Simulation summary

## Bi in P4/nmm, at 1.5 GPa
DFT-PBE results
frequency of the lowest Γ-point optical mode (negative values denote imaginary frequencies): 23.29 cm-1

## RuCoSi2 in P4mm
PET-OMat-S (machine-learned potential) results
remark: without LO-TO splitting
ω_max(Γ): 409 cm-1